1. trigonal TlCdCrCl6 (#149): optB88-vdW largest atomic spin magnetic moment 2.793 μ_B
2. cubic CrAsSe (#198): PBEsol largest atomic spin magnetic moment 2.856 μ_B
3. Mn2CoO6, sheet: PBEsol largest atomic spin magnetic moment 2.455 μ_B
4. triclinic BaV2P4O14 (#2): BEEF-vdW largest atomic spin magnetic moment 1.838 μ_B
5. CaMnGe2O7 (C2): r²SCAN largest atomic spin magnetic moment 2.616 μ_B
6. monoclinic TiVO4 (010) (#11), 5.5 Å thick: TASK largest atomic spin magnetic moment 1.132 μ_B
7. wolframite-type NiMoO4 (P2/c), Ta substituting for Mo, 1 in 4: SOGGA11 largest atomic spin magnetic moment 1.504 μ_B
8. trigonal SrCuO6I (#149): r²SCAN+D3(BJ)-ATM largest atomic spin magnetic moment 1.020 μ_B
9. trigonal Mg2NiO3 (11-20) (#164), 6.0 Å thick: r²SCAN largest atomic spin magnetic moment 1.636 μ_B
10. tetragonal MgMnAu2 (110) (#123), 4.5 Å thick: mBEEF largest atomic spin magnetic moment 4.321 μ_B
11. tetragonal Cs4RuO4 (#87): r²SCAN (remark: not the ground state) largest atomic spin magnetic moment 1.154 μ_B
12. trigonal NaSrVF6 (#149): r²SCAN largest atomic spin magnetic moment 1.650 μ_B
13. cubic FeIr3 (#221): TM (remark: doubtful) largest atomic spin magnetic moment 2.732 μ_B
14. Sr2FeTaO6, film, in (010) orientation,, approximately 11 Å thick, with Se on the outermost O sites: HSE06 (remark: doubtful: the result may owe much to the strain of another method's geometry) largest atomic spin magnetic moment 4.133 μ_B
15. monoclinic NiV2O6 (nickel(II) metavanadate) (#15): HSE06 largest atomic spin magnetic moment 1.756 μ_B
16. orthorhombic TaVO5 (#62), substitutional Al impurity at the vanadium site, sublattice concentration 1/4: r²SCAN largest atomic spin magnetic moment 0.254 μ_B